Simulation summary

Formula & Space group & Case & Theory & Remark & Specific surface energy [J/m²] \\
\hline
HgGeSe (100) surface & No. 31 & 7.8 Å film & HISS & doubtful: it includes the strain energy of another functional's geometry & 0.2 \\
Rh3Pt (0001) surface & No. 194 & 4.4 Å film & HSE06 & doubtful: it includes the strain energy of another functional's geometry & 1.8 \\
TiMo2SiC4 (11-20) surface & No. 156 & 6.6 Å film & PBEsol & - & 2.0 \\
V4Pt5Au (110) surface & No. 123 & 3.8 Å film & r²SCAN & - & 2.4 \\
WPd8 (100) surface & No. 139 & 8.2 Å film & r²SCAN & - & 1.9 \\
YB4 (101) surface & No. 127 & 6.9 Å film & LDA & doubtful: it includes the strain energy of another functional's geometry & 2.6 \\
Mo3InS3 (0001) surface & No. 176 & 4.4 Å film & LDA & doubtful: it includes the strain energy of another functional's geometry & 1.1 \\
YSc2Al6 (10-10) surface & No. 191 & 20.1 Å film & r²SCAN & - & 1.3 \\